First-principles data

rev-vdW-DF2 run on H-terminated Si(110) (apart from the reaction site), band of the antisymmetric stretch of H bonded to two Si (one mode per cell) at the reacting site after the step SiH2Cl* → SiH* + HCl(g) (at two bonded surface atoms (Si-SiH2Cl and Si-H)), lateral cell size 1.3 nm² (remark: the product may have lower forms) finished: ω_harm = 1525 1/cm
rev-vdW-DF2 run on α-cristobalite SiO2(101) with 4.9 NH2 per nm², band of the scissor of NH2 bonded to Si (the higher in wavenumber of 2 such; 4 modes per cell), 1.6 nm² cell (remark: such values missed their lab check in r2SCAN+rVV10; one of several forms of this termination) finished: intensity-weighted band centre (harmonic) = 1553 1/cm